DFT results

Formula; Theory; Interface energy [J/m²]
HfNi₂Si₂/Ge (111) interface; r2SCAN meta-GGA; 1.11
Ca5Si3 on SiGe(001); r2SCAN meta-GGA; 0.00
YB12 on N-terminated diamond(001); r2SCAN meta-GGA; 1.64
ScRh3 on O-terminated diamond(001); r2SCAN meta-GGA; -3.62
WGe₂/GaP (110) interface; r2SCAN meta-GGA; 0.94
YS/GaN (101̄0) interface; r2SCAN meta-GGA; 0.82
ZrIr₂/N-terminated diamond (001) interface; r2SCAN meta-GGA; 3.26
Tb/6H-SiC (0001̄) interface; r2SCAN meta-GGA; 0.15